Calculated properties

Crystal; Symmetry; Case; Functional; Remark; Result
Si(100)-(2×1), with one Br on each dimer atom; -; "C atom (in C2H6Al; bonded to 3 H and Al; one of 2 alike) of reacted AlMe3 (split into C2H6AlBr (with Br from the slab, with no bond to the surface) and CH3 (on Si)), coverage 0.85 per nm²"; r²SCAN+rVV10; other products may be lower; "bond length C-H 1.09 Å; bond length C-Al 1.94 Å; height above the adsorbate-free surface's top heavy atom 3.1 Å"
diamond-cubic Ge; Fd-3m; Ir on Ge's site, in its lowest form at each charge; HSE; -; isotropic principal value of the elastic dipole (positive if it expands the crystal) (charge +1, Fermi level at the valence band top) -1.5 eV
gaseous Cu(acac)(thf); -; name: (acetylacetonato)(tetrahydrofuran)copper; binary-encounter-Bethe (BEB) theory on Hartree-Fock orbitals with an ωB97M-V threshold; "not checked against measurements; its ionization threshold is unsure"; "total electron-impact ionization cross section at 50 eV 24.9 Å²; total electron-impact ionization cross section at 70 eV 27.5 Å²; total electron-impact ionization cross section at 100 eV 27.9 Å²; total electron-impact ionization cross section at 200 eV 23.8 Å²; total electron-impact ionization cross section at 500 eV 15.0 Å²; total electron-impact ionization cross section at 1000 eV 9.38 Å²"
aluminum nitride (AlN); -; Au-for-Al substitution (AuAl), charge -1, spin 1/2, about C3v symmetry, nucleus: N with 3 Al at 1.81 to 1.84 Å and 1 Au at 2.20 Å, 2.2 Å from the atom with the most spin, mean of 3 alike; r²SCAN on HSE06 geometries; in a test radical the isotropic part was over 25% off the all-electron value; "isotropic ¹⁴N hyperfine coupling a 3.99 MHz; axial ¹⁴N hyperfine coupling b (A∥ = a + 2b) 3.37 MHz"
gallium arsenide (GaAs); -; Sn-for-As substitution (SnAs), defect charge +1, spin moment 2 μB, concentration 1·10²⁰ cm⁻³, neglecting scattering by free electrons and holes; HSE06 (partly with r²SCAN force constants) + T-matrix and Boltzmann transport; "the same calculation in r2SCAN missed its lab check on dopants that give free carriers; the defect's scattering is probably a little low; leaves out scattering by the defect's spin or reorientation; rough, as its electronic state depends on the k-points"; "mean phonon-defect scattering rate (0.5 THz) 0.048 ns⁻¹; mean phonon-defect scattering rate (1 THz) 1.1 ns⁻¹; mean phonon-defect scattering rate (1.5 THz) 15 ns⁻¹; mean phonon-defect scattering rate (2 THz) 110 ns⁻¹; mean phonon-defect scattering rate (3 THz) 62 ns⁻¹; mean phonon-defect scattering rate (4 THz) 28 ns⁻¹"
amorphous HfO2 surface at a coverage of 6.7 F atoms per nm²; -; "C atom (bonded to H, 2 C and Ru; one of 7 alike) of intact adsorbed Ru(EtCp)2, surface concentration Γ = 0.84 nm⁻²"; r²SCAN ΔSCF on r²SCAN+rVV10 geometries; "its lab check passed, but had no case like this; one small patch, and a learned potential made the glass; the surface is metastable, as it has a lower form"; core-level C 1s binding energy (from the vacuum level of the adsorbate-free surface, calibrated to one measured line) 290.07 eV
O-site Cl dopant in a-In2O3; -; at an O site with original In–O bond lengths of 2.09, 2.14, 2.21 and 2.27 Å; r²SCAN; "a learned potential made the glass; not checked against measurements; one site in one model; a lower form of another sort isn't counted"; reaction energy of filling the O vacancy (negative if favourable) (from ½Cl2, charge +2 when empty and +1 when filled, Fermi level at the conduction band minimum) -1.15 eV
gas-phase dissociation Ni(CO)2(NCMe) → Ni(CO)2 + MeCN; -; NCMe: acetonitrile; B2GP-PLYP-D3(BJ)//ωB97X-D3(BJ); not checked against measurements; bond dissociation energy at 0 K 1.14 eV
molybdenum disilicide (MoSi2); #139; one F atom captured by the Mo monovacancy; r²SCAN; not checked against measurements; "log10 of the vacancies per host atom needed to trap half of the F (100 °C) -58.5; log10 of the vacancies per host atom needed to trap half of the F (400 °C) -32.5; log10 of the vacancies per host atom needed to trap half of the F (800 °C) -20.5"
BaZrO3 (perovskite, 8 f.u. cell, 1 Ce in place of Zr); -; relaxed to zero stress, R-3 symmetry; r²SCAN+rVV10; not checked against measurements; "effective coordination number of Zr 6; largest displacement of Zr from its ideal site 0.00 Å; mean bond length of Ce 2.205 Å; shortest bond of Ce 2.205 Å; effective coordination number of Ce 6; largest displacement of Ce from its ideal site 0.00 Å"
Sb/Os(0001) (single adatom); -; -; transition-state theory on RPBE with r²SCAN+rVV10's prefactor; the same calculation in r2SCAN+rVV10 missed its lab check on barriers; "rate per path of hopping in the easiest direction (25 °C) 9e+08 s⁻¹; rate per path of hopping in the easiest direction (100 °C) 4.2e+09 s⁻¹; rate per path of hopping in the easiest direction (250 °C) 2.4e+10 s⁻¹; rate per path of hopping in the easiest direction (400 °C) 6.4e+10 s⁻¹"
transition state for P diffusion into the Si-terminated tetragonal WSi2(112) surface; -; 1.2 P atoms per nm², between the lowest-energy surface and subsurface (depth ≤ 2.15 Å) sites; rev-vdW-DF2; the saddle leads to a state with a displaced host atom; "height of P above the clean surface's top atoms -1.94 Å; distance from P to the nearest Si 2.23 Å; distance from P to the nearest W 2.30 Å; Bader charge of P -1.12 e"
hydroxyl-terminated α-Al2O3(0001) (15.3 μ-OH/nm²); -; "band of the antisymmetric deformation of CH3 bonded to O (mixed with the umbrella of CH3 bonded to O; 4 modes per cell) at the reacting site after the step O-H* + SiPh(OMe)3 → O-SiPh(OMe)2* + MeOH, 1.4 nm² supercell"; GGA-PBEsol; "such values missed their lab check in r2SCAN+rVV10; the product may have lower forms"; harmonic wavenumber (intensity-weighted mean) 1426 cm-1
Sn–O bond cleavage in Sn(OH)F2-OSn(OH)3 (a cluster model of SnO2) by HF together with H3O⁺ in aqueous solution; -; reactants plus 3 explicit H2O, preformed etchant complex conc. 1 M, incoming group attaches to the metal first; LC-ωPBE-D3(BJ)/SMD//B3LYP-D4; "this method missed its lab check; includes the metal's uptake of water; the metal may hold too few waters; forms with a further bridge, which can be much lower, were left out"; "Gibbs energy of the reactant complex relative to the separated reactants (25 °C) -154.8 kJ/mol; Gibbs energy of the intermediate relative to the separated reactants (with the bond whole and a new group other than water on the metal, 25 °C) -181.8 kJ/mol; Gibbs energy of the second transition state relative to the separated reactants (Sn-O breaks, 25 °C) -105.8 kJ/mol; Gibbs energy of the product complex relative to the separated reactants (25 °C) -172.8 kJ/mol"
free-standing wurtzite (P6_3mc) ZnO(0001) slab with 6 cation layers; -; 2×2 slab, Cl⁻ on the positive side and H⁺ on the negative side, each at a coverage of 3 per 36 Å²; r²SCAN on r²SCAN+rVV10 geometries; "not checked against measurements; unsure, as the film's gap is nearly or fully closed in r2SCAN+rVV10; includes the effect of the field from its faces' net charge; the bare film is only metastable"; energy change from the bare film (per pair of charges put on the faces, taking up HCl, negative if favorable) -2.171 eV
interstitial H atom in the vicinity of the a-Y2O3/a-SiO2 interface; -; 3.8 Å inside a-Y2O3 from interface 1, coordinated by 1 O (q = +2) or 3 Y (q = -1), EF = EV of a-Y2O3, H2 molecule reference; HISS; "one site in one model; not checked against measurements"; formation energy (charge +1) -3.93 eV
nickel monoaluminide (NiAl); #221; vacancy-mediated K diffusion, substitutional on the Ni site, paired with V_Ni; r²SCAN; -; "Bader charge of K (in the lowest state) 0.38 e; magnetic moment of K (in the lowest state) 0 μB; relaxation volume (in the lowest state) 15.9 Å³; shortest K-Al distance (in the lowest state) 2.66 Å; shortest K-Ni distance (in the lowest state) 2.82 Å"
vitreous TiSi2O6; -; one triplet O2 molecule, at one cell's bottleneck, in a ring of 3 Ti, 3 Si and 6 O atoms, centred 2.09 Å from the nearest atom of the undisturbed glass, closest contact O to O 2.54 Å; rev-vdW-DF2 on r²SCAN+rVV10 geometries; "not checked against measurements; a learned potential made the glass; the search can miss sites where the gas takes an electron or reacts"; "barrier to permeation (highest point of the easiest path through the glass, relative to the free gas) 0.94 eV; barrier to diffusion (highest point of the easiest path through the glass, relative to the lowest site) 1.21 eV"
amorphous HfO2 on amorphous InGa3Zn2O8; -; "Hf atom (bonded to 6 O at 1.98 to 2.22 Å; 2.0 Å from the defect's centre; at the interface) at an O vacancy with added 2 H (charge +4; 1.0 Å into the amorphous HfO2 from the interface) in a stack"; PBEsol ΔSCF on HSE06 geometries; "atoms' shifts narrowly missed their lab check; one small model of the interface; includes a wider rearrangement of the stack; the passivant doesn't stay bonded at the defect; the frozen core made Hf's shifts 21% too large in test molecules"; "core-level Hf 4f binding-energy shift (relative to the mean line inside the amorphous HfO2 without the defect) 0.42 eV; initial-state part of the Hf 4f shift (relative to the mean line inside the amorphous HfO2 without the defect) 0.31 eV; final-state (screening) part of the Hf 4f shift (relative to the mean line inside the amorphous HfO2 without the defect) 0.11 eV"
Ru(10-10) slab with a single Pd-for-Ru substitution at 3.0 Å depth; -; -; rev-vdW-DF2; -; "height of Pd above the clean surface's top atoms -3.01 Å; displacement of Pd from the lattice site 0.01 Å; distance from Pd to the nearest Ru 2.68 Å; Bader charge of Pd -0.24 e; largest displacement of a host atom 0.03 Å"
monoclinic zirconium dioxide; #14; Co-for-Zr substitution (CoZr), charge +2, spin 5/2, about C1 symmetry, nucleus: O with 1 Co at 1.92 Å and 3 Zr at 2.21 to 2.40 Å, 1.92 Å from the atom with the most spin; r²SCAN on HSE06 geometries; "a lower, rearranged state exists; the ground state is unsure"; "quadrupole coupling eQVzz/h of ¹⁷O -4.04 MHz; net spin on the atom (in its Voronoi cell) 0.103 electrons"
electron-induced gas-phase heterolytic cleavage of GeCl3(O2CH) to GeCl3⁻ and O2CH⁺ with rearrangement of the cation; -; -; CCSD(T)//ωB97X-D3(BJ); not checked against measurements; thermochemical threshold energy at 0 K 7.63 eV
atomic H adsorbed on Ru/Si-terminated CsCl-type RuSi(110) precovered with 14.4 H per nm²; -; 0.97 nm² surface supercell; rev-vdW-DF2; -; shortest bond from adsorbate H to surface Ru 1.64 Å
amorphous ternary oxide containing gallium and zinc in a mole ratio of 5 to 1; -; "Ga atom (neighbours O at 1.85, 1.86 and 1.88 Å; H at 1.55 Å; nearest metal Ga at 2.75 Å; 1.55 Å from the defect) at interstitial H (charge -1; as H on metal; nearest metals Ga at 1.5 Å, Ga at 2.5 Å, Ga at 2.8 Å, Ga at 2.9 Å and Ga at 2.9 Å)"; LAK ΔSCF on r²SCAN geometries; "not checked against measurements; a learned potential made the glass; usually not the lowest form at this charge; includes a lasting rearrangement of the glass; without the cell's charged background, about 0.2 eV higher per unit of positive charge"; core-level Ga 2p binding-energy shift (relative to its element's mean in the defect-free film) -0.35 eV